Relaxed structures from a DFT study of a regular Hf-O bond near the interface of orthorhombic Hf0.5Zr0.5O2(100) on amorphous Al2O3

They can include metastable forms and reference structures, such as a clean host or a free molecule. Learned potentials proposed many of the starting structures, and made any amorphous part.

A reaction's end (Al54H2Hf25O181Zr25), relaxed in r2SCAN:
287
Lattice="11.3069 0 0 0.0483 11.343 0 0 0 24.4208" pbc="T T T"
O 7.122 3.971 0.017
O 6.206 1.606 0.068
O 1.397 3.421 0.147
O 8.63 6.134 0.142
O 3.625 8.196 0.095
O 7.524 8.716 0.106
O 4.497 10.788 0.078
O 4.704 4.494 0.206
O 10.088 10.098 0.365
O 9.002 2.188 0.486
O 11.139 6.466 0.5
O 1.823 10.998 0.508
Zr 6.435 11.107 0.924
Zr 4.149 6.401 1.038
Zr 1.921 1.662 1.121
Zr 8.876 4.263 1.13
Zr 11.11 8.338 1.215
Hf 5.551 3.052 1.441
Hf 1.084 5.08 1.401
Hf 3.262 9.745 1.445
Hf 9.886 0.63 1.532
Hf 7.557 7.226 1.489
O 3.799 1.83 1.783
O 1.561 8.604 2.048
O 8.18 10.959 1.95
O 10.663 4.049 2.054
O 5.941 6.171 2.211
O 9.453 7.931 2.4
O 0.426 1.145 2.48
O 7.321 3.418 2.54
O 2.807 5.647 2.51
O 5.103 10.22 2.452
O 6.077 1.224 2.683
O 3.879 8.007 2.714
O 1.644 3.404 2.765
O 8.382 5.68 2.778
O 10.591 10.276 2.841
O 0.387 6.411 3.086
O 7.107 8.547 3.094
O 2.657 10.946 3.109
O 9.405 1.768 3.205
O 4.887 3.942 3.203
Zr 4.364 0.649 3.708
Zr 8.818 9.668 3.695
Zr 11.16 2.9 3.768
Zr 2.127 7.438 3.775
Zr 6.603 5.137 3.851
Hf 7.569 1.85 4.059
Hf 3.083 4.092 4.098
Hf 9.894 6.377 4.059
Hf 5.339 8.664 4.074
Hf 0.817 10.905 4.084
O 3.183 2.027 4.609
O 10.012 4.345 4.645
O 0.954 8.867 4.63
O 7.725 11.123 4.609
O 5.451 6.622 4.681
O 0.158 1.285 5.119
O 2.424 5.831 5.116
O 9.228 8.103 5.076
O 4.699 10.399 5.109
O 6.95 3.538 5.175
O 5.812 1.312 5.356
O 1.322 3.558 5.394
O 8.105 5.84 5.368
O 3.566 8.135 5.367
O 10.373 10.379 5.416
O 8.851 2.025 5.818
O 4.357 4.294 5.829
O 11.139 6.569 5.8
O 6.635 8.856 5.792
O 2.098 11.085 5.824
Zr 1.964 1.793 6.397
Zr 8.761 4.091 6.404
Zr 4.24 6.372 6.398
Zr 11.021 8.638 6.391
Zr 6.521 10.911 6.379
Hf 9.993 0.62 6.712
Hf 5.509 2.881 6.735
Hf 0.978 5.15 6.714
Hf 7.779 7.428 6.7
Hf 3.274 9.703 6.731
O 6.097 6.257 7.237
O 3.802 1.714 7.283
O 10.598 3.984 7.288
O 1.553 8.582 7.279
O 8.332 10.821 7.295
O 0.469 1.112 7.73
O 2.748 5.661 7.705
O 7.277 3.413 7.761
O 9.538 7.953 7.753
O 5.065 10.203 7.791
O 6.164 1.157 8.025
O 1.628 3.391 8.045
O 8.469 5.675 7.981
O 3.919 7.959 7.991
O 10.665 10.205 8.019
O 0.391 6.29 8.443
O 7.178 8.51 8.444
O 9.414 1.766 8.476
O 4.911 3.979 8.482
O 2.7 10.808 8.49
Zr 4.406 0.585 9.04
Zr 11.123 2.868 9.048
Zr 6.64 5.166 9.01
Zr 2.139 7.388 9.003
Zr 8.859 9.718 9.074
Hf 9.9 6.397 9.344
Hf 0.838 10.825 9.287
Hf 7.62 1.862 9.412
Hf 3.111 4.011 9.359
Hf 5.4 8.585 9.396
O 5.381 6.542 9.816
O 3.203 1.971 9.925
O 0.944 8.814 9.9
O 10.074 4.37 9.986
O 7.723 11.181 9.958
O 2.454 5.733 10.24
O 0.202 1.193 10.305
O 7.02 3.591 10.358
O 9.319 8.117 10.408
O 8.074 5.896 10.542
O 4.755 10.335 10.504
O 10.315 10.443 10.62
O 5.747 1.355 10.709
O 1.318 3.483 10.72
O 3.535 8.067 10.658
O 6.804 8.901 10.995
O 8.899 2.025 11.161
O 4.372 4.236 11.22
O 11.136 6.609 11.175
O 2.119 10.916 11.181
Zr 1.893 1.556 11.531
Zr 4.118 6.28 11.635
Zr 11.079 8.764 11.64
Zr 8.639 4.174 11.656
Zr 6.533 10.87 11.698
Hf 0.817 5.059 11.892
Hf 7.901 7.431 11.956
Hf 3.405 9.548 12.105
Hf 10.024 0.622 12.165
Hf 5.354 2.746 12.208
O 5.927 6.847 12.33
O 10.468 4.122 12.656
O 2.37 5.932 12.734
O 8.46 10.689 12.695
O 3.442 1.979 12.755
O 1.522 8.539 12.781
O 0.402 1.643 12.935
O 7.109 3.41 12.974
O 8.344 5.726 13.102
O 9.694 8.096 13.121
O 11.131 10.365 13.104
O 6.132 0.933 13.209
O 5.216 9.805 13.175
O 3.833 7.715 13.434
O 7.403 8.277 13.822
O 9.435 1.978 13.909
O 1.382 3.882 13.907
Al 5.648 7.806 13.885
O 2.877 10.456 13.886
Al 10.981 2.981 13.951
Al 2.123 7.173 14.044
O 4.421 3.808 14.14
Al 8.691 9.524 14.074
Al 2.9 2.904 14.178
Al 1.209 9.926 14.188
Al 7.93 2.743 14.366
O 0.326 6.376 14.453
Al 7.705 5.752 14.749
Al 10.198 7.367 14.73
Al 6.416 0.354 14.84
O 5.953 6.09 14.779
Al 4.232 9.954 14.986
Al 4.494 5.19 15.193
O 1.586 8.434 15.282
O 7.801 10.579 15.254
O 8.117 4.155 15.422
Al 0.98 4.974 15.399
O 2.774 5.832 15.355
O 10.046 9.063 15.391
O 6.992 1.844 15.501
O 2.326 2.079 15.522
O 5.291 8.532 15.481
O 10.824 3.877 15.589
O 0.767 10.98 15.625
O 8.939 6.622 15.73
O 5.078 11.321 15.786
Al 1.635 0.897 16.505
O 3.253 9.941 16.499
Al 11.015 9.969 16.584
H 4.166 2.228 16.715
Al 9.394 3.998 16.666
Al 2.219 8.659 16.94
O 4.479 4.939 16.951
Al 6.136 8.172 16.99
Al 8.217 10.33 16.953
Al 7.345 2.019 17.191
H 4.697 2.425 17.194
O 1.18 5.25 17.217
O 9.095 2.336 17.274
O 7.872 8.656 17.321
O 6.679 6.488 17.413
O 9.821 10.913 17.44
Al 2.939 5.689 17.463
Al 4.341 11.015 17.474
O 7.298 0.322 17.74
O 0.461 1.413 17.743
Al 8.579 6.909 17.661
O 3.104 7.408 17.765
O 0.733 9.197 17.808
O 2.755 0.596 17.853
O 6.527 3.281 17.941
Al 5.968 4.906 17.91
O 5.356 9.444 17.911
O 9.014 5.103 17.987
Al 10.11 1.206 18.219
O 10.346 7.184 18.242
Al 0.226 5.878 18.587
O 5.053 0.307 18.998
Al 1.634 1.105 19.166
O 3.116 5.371 19.286
Al 0.055 8.364 19.299
Al 6.895 0.129 19.453
O 1.224 7.025 19.482
Al 5.004 9.257 19.597
O 1.675 2.867 19.726
O 5.854 4.983 19.672
O 7.992 6.837 19.711
Al 3.067 7.268 19.75
O 10.194 2.14 19.769
O 10.863 4.765 19.776
O 3.226 9.232 19.827
O 5.001 7.516 19.855
O 8.777 0.199 19.996
Al 9.05 5.162 19.953
O 0.522 11.21 19.968
O 9.835 8.928 20.127
Al 3.054 3.904 20.223
O 6.81 1.654 20.346
O 4.451 2.855 20.285
O 8.124 3.73 20.315
Al 6.316 6.498 20.338
O 6.432 10.036 20.342
Al 4.435 1.102 20.433
Al 0.086 3.225 20.402
Al 6.275 3.407 20.433
O 2.754 0.577 20.508
Al 8.598 2.002 20.626
Al 2.059 10.267 20.737
Al 10.245 10.618 20.65
O 0.833 8.964 20.965
Al 8.915 7.723 21.136
O 9.324 6.016 21.561
O 3.047 7.192 21.79
O 5.009 0.321 21.95
O 2.521 4.312 21.919
O 7.75 8.733 22.033
O 0.217 2.773 22.108
O 6.428 6.283 22.072
Al 6.332 10.319 22.092
O 6.209 3.543 22.253
O 8.731 2.079 22.396
O 0.475 6.368 22.427
Al 0.284 8.127 22.398
O 2.79 10.12 22.406
O 10.295 10.596 22.401
O 5.303 8.918 22.543
Al 2.137 5.919 22.628
Al 3.599 8.574 22.788
Al 1.796 2.996 22.899
O 9.878 8.011 22.89
Al 3.652 0.16 23.096
Al 6.596 7.806 23.107
Al 10.067 6.016 23.282
O 2.742 1.621 23.375
Al 7.263 2.511 23.35
Al 10.185 2.48 23.41
Al 6.055 5 23.387
Al 8.857 9.607 23.396
O 7.444 10.897 23.368
O 10.044 4.239 23.758
O 0.827 8.955 23.817
Al 0.26 10.697 23.805
O 11.16 1.113 24.216
O 5.927 6.704 24.324
O 2.426 5.851 24.358

A reaction's end (Al54H2Hf25O181Zr25), relaxed in r2SCAN:
287
Lattice="11.3069 0 0 0.0483 11.343 0 0 0 24.4208" pbc="T T T"
O 7.12 3.981 0.049
O 6.213 1.602 0.081
O 8.633 6.137 0.143
O 3.632 8.198 0.091
O 7.511 8.725 0.105
O 4.497 10.789 0.076
O 1.406 3.427 0.151
O 4.702 4.493 0.211
O 10.087 10.103 0.362
O 8.967 2.182 0.452
O 11.139 6.466 0.506
O 1.82 11.001 0.511
Zr 6.438 11.098 0.926
Zr 4.153 6.401 1.038
Zr 1.926 1.665 1.125
Zr 8.881 4.27 1.136
Zr 11.111 8.344 1.211
Hf 5.555 3.049 1.446
Hf 1.088 5.081 1.404
Hf 3.262 9.744 1.442
Hf 9.884 0.632 1.529
Hf 7.558 7.229 1.486
O 3.803 1.827 1.786
O 8.186 10.958 1.947
O 10.669 4.032 2.049
O 1.564 8.594 2.045
O 5.948 6.171 2.213
O 9.46 7.929 2.397
O 5.106 10.213 2.446
O 0.429 1.142 2.48
O 2.816 5.64 2.511
O 7.33 3.413 2.551
O 6.083 1.218 2.684
O 3.883 8 2.711
O 1.65 3.399 2.765
O 8.389 5.68 2.777
O 10.597 10.274 2.833
O 0.395 6.394 3.093
O 7.115 8.547 3.09
O 2.662 10.938 3.107
O 9.409 1.767 3.196
O 4.896 3.939 3.207
Zr 4.373 0.638 3.708
Zr 8.83 9.658 3.695
Zr 11.169 2.893 3.769
Zr 2.136 7.426 3.774
Zr 6.613 5.129 3.852
Hf 7.575 1.844 4.06
Hf 3.091 4.084 4.1
Hf 9.901 6.369 4.063
Hf 5.347 8.651 4.07
Hf 0.825 10.896 4.081
O 3.187 2.017 4.604
O 10.017 4.335 4.645
O 0.965 8.857 4.628
O 7.738 11.117 4.602
O 5.462 6.61 4.685
O 0.168 1.275 5.12
O 2.433 5.821 5.122
O 9.239 8.094 5.074
O 4.708 10.383 5.098
O 6.96 3.53 5.185
O 5.818 1.299 5.344
O 1.326 3.551 5.393
O 8.115 5.829 5.369
O 3.577 8.118 5.365
O 10.389 10.366 5.41
O 8.865 2.014 5.819
O 4.364 4.278 5.826
O 11.148 6.556 5.803
O 6.647 8.841 5.783
O 2.106 11.071 5.821
Zr 1.975 1.784 6.392
Zr 8.776 4.082 6.407
Zr 4.248 6.355 6.4
Zr 11.038 8.625 6.393
Zr 6.533 10.895 6.37
Hf 10.011 0.605 6.709
Hf 5.528 2.866 6.73
Hf 0.99 5.143 6.721
Hf 7.783 7.417 6.702
Hf 3.275 9.681 6.725
O 6.105 6.239 7.243
O 3.815 1.695 7.273
O 10.611 3.977 7.296
O 1.567 8.553 7.28
O 8.351 10.803 7.279
O 0.49 1.096 7.737
O 2.764 5.641 7.715
O 9.55 7.936 7.745
O 7.305 3.387 7.776
O 5.068 10.183 7.768
O 6.185 1.13 7.993
O 1.648 3.369 8.033
O 8.471 5.66 7.985
O 3.93 7.938 7.997
O 10.688 10.189 8.016
O 7.181 8.496 8.436
O 9.451 1.743 8.475
O 4.933 3.963 8.457
O 0.406 6.276 8.452
O 2.707 10.787 8.484
Zr 4.415 0.544 9.003
Zr 11.159 2.851 9.049
Zr 6.638 5.153 9.015
Zr 2.163 7.375 9.032
Zr 8.875 9.695 9.062
Hf 3.134 4.01 9.346
Hf 9.908 6.386 9.339
Hf 0.851 10.819 9.301
Hf 7.653 1.837 9.379
Hf 5.402 8.543 9.414
O 5.405 6.518 9.837
O 3.26 1.956 9.932
O 0.965 8.812 9.912
O 7.761 11.165 9.932
O 10.104 4.353 9.999
O 2.466 5.71 10.247
O 0.238 1.189 10.333
O 6.981 3.542 10.39
O 9.316 8.104 10.396
O 8.085 5.857 10.549
O 4.773 10.307 10.492
O 5.797 1.289 10.619
O 10.335 10.437 10.613
O 1.35 3.462 10.697
O 3.548 8.045 10.679
O 6.835 8.891 10.98
O 8.908 2.026 11.147
O 4.404 4.214 11.133
O 11.117 6.607 11.159
O 2.165 10.934 11.187
Zr 1.96 1.568 11.543
Zr 11.077 8.762 11.641
Zr 8.672 4.162 11.663
Zr 4.115 6.203 11.729
Zr 6.566 10.831 11.672
Hf 0.806 5.055 11.85
Hf 5.476 2.709 11.994
Hf 7.897 7.41 11.964
Hf 3.423 9.524 12.114
Hf 10.068 0.636 12.157
O 5.929 6.889 12.343
O 3.514 2.209 12.749
O 10.488 4.117 12.672
O 2.245 6.053 12.684
O 8.474 10.709 12.676
O 1.511 8.59 12.792
O 0.458 1.664 12.933
O 7.103 3.41 12.97
O 6.116 0.942 13.135
O 8.358 5.714 13.115
O 9.69 8.1 13.107
O 11.119 10.388 13.104
O 5.23 9.826 13.184
H 4.321 5.109 13.408
O 3.818 7.755 13.471
O 7.409 8.298 13.808
O 9.47 1.98 13.887
O 1.421 3.923 13.932
Al 5.655 7.824 13.904
O 2.877 10.497 13.881
Al 11.028 2.98 13.974
Al 2.092 7.208 14.056
Al 8.688 9.542 14.055
Al 1.206 9.955 14.183
Al 7.959 2.736 14.344
Al 2.856 2.858 14.251
O 0.289 6.409 14.488
Al 10.158 7.374 14.729
Al 6.385 0.348 14.775
Al 7.717 5.734 14.765
O 6.002 6.135 14.845
O 4.435 3.435 14.941
Al 4.209 9.985 14.996
Al 4.46 5.272 15.098
O 7.762 10.577 15.221
O 2.721 5.88 15.349
O 1.578 8.471 15.288
O 7.014 1.813 15.444
O 8.144 4.131 15.416
Al 0.965 5.017 15.408
O 10.004 9.065 15.38
O 2.148 1.98 15.469
O 5.28 8.574 15.492
O 10.835 3.874 15.604
O 0.722 10.953 15.634
O 8.922 6.623 15.746
O 5.002 0.042 15.775
H 4.645 2.997 15.78
Al 1.578 0.842 16.544
O 3.222 10.001 16.515
Al 10.967 9.952 16.582
Al 9.402 3.979 16.683
O 4.452 5.077 16.926
Al 2.194 8.702 16.944
Al 8.177 10.333 16.921
Al 6.116 8.175 17
Al 7.316 2.018 17.145
O 1.166 5.274 17.229
O 9.058 2.333 17.322
O 7.848 8.665 17.317
O 9.775 10.901 17.419
Al 2.917 5.748 17.453
O 6.672 6.504 17.459
Al 4.333 11.051 17.481
O 7.259 0.326 17.707
O 6.349 3.257 17.737
Al 8.558 6.913 17.661
O 0.413 1.349 17.79
O 3.072 7.462 17.781
O 0.706 9.219 17.818
O 2.778 0.693 17.855
Al 5.921 4.916 17.877
O 5.336 9.467 17.913
O 9.008 5.101 17.989
O 10.326 7.199 18.249
Al 10.047 1.162 18.287
Al 0.211 5.898 18.592
O 5.048 0.346 18.997
Al 1.623 1.133 19.18
O 3.111 5.401 19.288
Al 0.037 8.378 19.305
Al 6.878 0.154 19.422
O 1.208 7.043 19.492
O 5.863 4.954 19.649
Al 5.007 9.26 19.603
O 1.677 2.897 19.722
O 7.99 6.84 19.722
O 10.203 2.189 19.788
O 10.857 4.795 19.791
Al 3.053 7.289 19.754
O 3.23 9.252 19.849
O 8.826 0.245 19.903
O 4.999 7.519 19.852
Al 9.043 5.178 19.952
O 0.526 11.226 20.001
O 9.821 8.944 20.138
Al 3.057 3.933 20.222
O 6.825 1.672 20.323
O 4.448 2.873 20.328
O 8.102 3.752 20.301
Al 6.307 6.482 20.319
O 6.442 10.062 20.33
Al 4.423 1.118 20.439
Al 0.096 3.261 20.413
O 2.747 0.595 20.515
Al 6.265 3.414 20.494
Al 8.605 2.041 20.612
Al 2.052 10.284 20.749
Al 10.248 10.629 20.655
O 0.823 8.978 20.97
Al 8.906 7.726 21.14
O 9.313 6.02 21.574
O 3.035 7.209 21.791
O 5.009 0.328 21.944
O 2.528 4.331 21.923
O 7.739 8.733 22.033
O 0.237 2.792 22.116
O 6.401 6.273 22.061
Al 6.331 10.329 22.085
O 6.242 3.527 22.293
O 8.751 2.086 22.377
O 0.47 6.373 22.432
Al 0.279 8.131 22.397
O 2.783 10.137 22.416
O 10.275 10.612 22.403
O 5.297 8.927 22.529
Al 2.134 5.933 22.633
Al 3.593 8.588 22.787
Al 1.815 3.011 22.905
O 9.873 8.021 22.894
Al 3.658 0.17 23.099
Al 6.581 7.805 23.096
Al 10.065 6.02 23.286
O 2.752 1.631 23.382
Al 7.324 2.499 23.408
Al 10.2 2.486 23.397
Al 6.059 4.994 23.398
Al 8.85 9.612 23.396
O 7.445 10.905 23.359
O 10.043 4.239 23.762
O 0.825 8.962 23.813
Al 0.257 10.704 23.804
O 11.158 1.122 24.219
O 5.933 6.703 24.323
O 2.426 5.859 24.362

A reaction's end (Al54H2Hf25O181Zr25), relaxed in r2SCAN:
287
Lattice="11.3069 0 0 0.0483 11.343 0 0 0 24.4208" pbc="T T T"
O 7.108 3.96 0.039
O 6.195 1.592 0.08
O 8.618 6.12 0.148
O 3.615 8.183 0.109
O 7.516 8.698 0.115
O 4.485 10.774 0.092
O 1.382 3.408 0.154
O 4.69 4.48 0.218
O 10.079 10.082 0.377
O 8.981 2.173 0.49
O 11.126 6.449 0.508
O 1.812 10.985 0.521
Zr 6.422 11.094 0.939
Zr 1.908 1.651 1.133
Zr 8.866 4.251 1.141
Zr 4.138 6.386 1.052
Zr 11.099 8.32 1.225
Hf 1.073 5.065 1.412
Hf 9.873 0.614 1.544
Hf 5.539 3.038 1.453
Hf 7.546 7.21 1.5
Hf 3.249 9.731 1.46
O 3.787 1.814 1.793
O 8.168 10.943 1.961
O 10.652 4.03 2.063
O 1.548 8.589 2.06
O 5.931 6.155 2.221
O 9.442 7.915 2.41
O 0.414 1.128 2.491
O 2.796 5.63 2.522
O 5.09 10.205 2.466
O 7.31 3.403 2.556
O 6.066 1.209 2.693
O 3.865 7.991 2.727
O 1.633 3.386 2.77
O 8.372 5.665 2.785
O 10.575 10.264 2.856
O 0.376 6.394 3.094
O 7.094 8.532 3.101
O 2.645 10.927 3.123
O 9.393 1.753 3.214
O 4.876 3.926 3.214
Zr 4.352 0.634 3.721
Zr 8.805 9.651 3.706
Zr 11.151 2.88 3.778
Zr 2.114 7.423 3.788
Zr 6.594 5.12 3.861
Hf 7.557 1.836 4.072
Hf 3.071 4.076 4.107
Hf 9.884 6.36 4.069
Hf 5.327 8.648 4.085
Hf 0.805 10.887 4.1
O 3.166 2.01 4.615
O 0.939 8.849 4.642
O 7.718 11.109 4.621
O 10 4.325 4.654
O 5.44 6.606 4.69
O 0.144 1.267 5.132
O 2.412 5.815 5.128
O 9.215 8.085 5.085
O 4.686 10.383 5.123
O 6.937 3.523 5.193
O 5.801 1.296 5.361
O 1.307 3.543 5.397
O 8.096 5.82 5.372
O 3.555 8.118 5.379
O 10.362 10.358 5.435
O 8.835 2.005 5.831
O 4.34 4.274 5.836
O 11.126 6.552 5.81
O 6.625 8.842 5.796
O 2.085 11.067 5.837
Zr 1.949 1.778 6.407
Zr 8.755 4.073 6.413
Zr 4.229 6.352 6.406
Zr 11.002 8.621 6.412
Zr 6.511 10.897 6.388
Hf 9.972 0.594 6.734
Hf 5.499 2.865 6.746
Hf 0.966 5.131 6.723
Hf 7.77 7.411 6.7
Hf 3.265 9.69 6.742
O 6.087 6.231 7.239
O 3.797 1.683 7.277
O 10.587 3.973 7.3
O 1.542 8.573 7.289
O 8.31 10.791 7.316
O 0.455 1.085 7.741
O 2.737 5.644 7.718
O 7.272 3.403 7.788
O 9.518 7.936 7.761
O 5.063 10.184 7.809
O 6.159 1.149 8.032
O 1.609 3.368 8.04
O 8.461 5.658 7.983
O 3.917 7.944 8.003
O 10.635 10.184 8.05
O 0.382 6.283 8.447
O 7.152 8.47 8.438
O 9.403 1.761 8.476
O 4.903 3.962 8.479
O 2.694 10.782 8.503
Zr 4.397 0.568 9.042
Zr 6.633 5.156 9.006
Zr 2.129 7.381 9.009
Zr 11.116 2.843 9.059
Zr 8.803 9.696 9.121
Hf 9.893 6.38 9.345
Hf 0.822 10.804 9.294
Hf 7.614 1.878 9.422
Hf 3.1 4.009 9.361
Hf 5.391 8.564 9.412
O 5.355 6.508 9.822
O 3.177 1.945 9.891
O 0.94 8.799 9.916
O 10.061 4.357 9.991
O 7.734 11.228 9.964
O 0.206 1.167 10.317
O 2.429 5.738 10.252
O 6.966 3.594 10.414
O 9.345 8.093 10.412
O 8.057 5.896 10.546
O 4.769 10.308 10.527
O 10.303 10.425 10.648
O 5.736 1.357 10.709
O 1.297 3.47 10.712
O 3.518 8.055 10.666
O 6.933 8.976 10.918
O 8.944 2.035 11.145
O 4.25 4.185 11.171
O 11.129 6.586 11.195
O 2.131 10.898 11.198
Zr 1.922 1.545 11.522
Zr 4.096 6.271 11.637
Zr 8.659 4.162 11.663
Zr 11.082 8.751 11.654
Zr 6.541 10.89 11.698
Hf 0.817 5.042 11.899
Hf 7.903 7.452 11.953
Hf 3.409 9.532 12.123
Hf 10.053 0.625 12.172
Hf 5.397 2.768 12.194
O 5.886 7.093 12.246
H 6.001 4.978 12.294
O 3.463 2 12.741
O 10.463 4.116 12.695
O 2.361 5.933 12.743
O 8.457 10.722 12.72
O 1.521 8.541 12.799
O 0.443 1.65 12.928
O 7.253 3.211 12.959
H 5.765 4.886 12.994
O 8.254 5.713 13.089
O 9.698 8.091 13.136
O 11.134 10.366 13.12
O 6.048 0.911 13.21
O 5.231 9.778 13.194
O 3.813 7.71 13.45
O 7.42 8.282 13.841
O 1.395 3.885 13.926
Al 5.638 7.898 13.861
O 2.888 10.458 13.904
O 9.524 1.915 13.976
Al 11.023 2.965 13.973
Al 2.113 7.177 14.059
Al 8.692 9.541 14.086
Al 2.922 2.901 14.177
O 4.431 3.818 14.169
Al 1.214 9.936 14.2
Al 8.026 2.696 14.408
O 0.323 6.386 14.48
O 5.929 6.102 14.731
Al 6.396 0.353 14.837
Al 7.693 5.768 14.764
Al 10.201 7.384 14.753
Al 4.217 9.972 15.027
Al 4.473 5.213 15.211
O 1.586 8.446 15.299
O 7.778 10.571 15.269
O 8.123 4.157 15.413
Al 0.983 4.979 15.414
O 2.761 5.845 15.367
O 10.043 9.08 15.409
O 7.021 1.819 15.499
O 2.365 2.09 15.534
O 5.277 8.544 15.495
O 10.832 3.879 15.608
O 0.784 10.995 15.64
O 8.939 6.622 15.738
O 5.022 0.002 15.818
Al 1.673 0.913 16.511
O 3.239 9.959 16.54
Al 11.024 9.988 16.595
Al 9.39 4.011 16.668
O 4.455 4.922 16.959
Al 6.128 8.168 16.998
Al 2.214 8.658 16.96
Al 8.216 10.323 16.963
Al 7.329 1.999 17.197
O 1.177 5.244 17.236
O 9.082 2.348 17.272
O 7.865 8.647 17.335
O 6.661 6.469 17.394
O 9.82 10.926 17.448
Al 2.929 5.682 17.49
Al 4.348 11.022 17.503
O 0.482 1.412 17.744
Al 8.566 6.903 17.678
O 7.305 0.31 17.765
O 3.096 7.403 17.78
O 0.723 9.194 17.822
O 2.8 0.661 17.863
O 6.442 3.233 17.904
Al 5.951 4.876 17.907
O 5.351 9.436 17.926
O 8.984 5.096 17.995
Al 10.124 1.228 18.189
O 10.338 7.168 18.256
Al 0.221 5.867 18.604
O 5.061 0.302 19.018
Al 1.647 1.105 19.177
O 3.111 5.364 19.308
Al 0.046 8.355 19.31
Al 6.896 0.112 19.478
O 1.216 7.015 19.496
Al 4.996 9.241 19.611
O 1.665 2.861 19.743
O 5.862 4.964 19.669
O 7.978 6.83 19.713
O 10.179 2.113 19.763
O 10.845 4.743 19.777
Al 3.058 7.261 19.771
O 3.218 9.222 19.84
O 4.99 7.499 19.866
Al 9.034 5.147 19.958
O 0.525 11.206 19.978
O 8.746 0.171 20.057
O 9.828 8.919 20.136
Al 3.043 3.896 20.244
O 4.441 2.851 20.316
O 8.115 3.707 20.311
Al 6.305 6.482 20.346
O 6.792 1.644 20.362
Al 0.067 3.204 20.408
O 6.418 10.018 20.358
O 2.759 0.566 20.517
Al 4.442 1.096 20.452
Al 6.265 3.394 20.458
Al 8.584 1.977 20.637
Al 10.241 10.611 20.663
Al 2.052 10.261 20.75
O 0.825 8.956 20.974
Al 8.905 7.714 21.142
O 9.31 6.004 21.563
O 3.036 7.183 21.803
O 2.507 4.302 21.936
O 5.005 0.308 21.969
O 7.74 8.718 22.044
O 0.203 2.755 22.115
O 6.416 6.267 22.08
Al 6.325 10.305 22.108
O 6.212 3.532 22.272
O 8.724 2.07 22.404
O 0.463 6.358 22.434
Al 0.273 8.118 22.407
O 2.781 10.11 22.419
O 10.298 10.58 22.414
Al 2.123 5.909 22.643
O 5.294 8.904 22.558
Al 3.589 8.564 22.804
Al 1.782 2.982 22.908
O 9.868 7.997 22.898
Al 3.644 0.149 23.11
Al 6.587 7.79 23.117
Al 10.055 6.004 23.289
O 2.729 1.608 23.385
Al 7.266 2.497 23.375
Al 10.176 2.466 23.421
Al 6.045 4.986 23.403
Al 8.848 9.592 23.408
O 7.438 10.882 23.383
O 10.031 4.225 23.766
O 0.819 8.939 23.83
Al 0.253 10.682 23.82
O 11.148 1.101 24.231
O 5.915 6.689 24.334
O 2.413 5.84 24.372
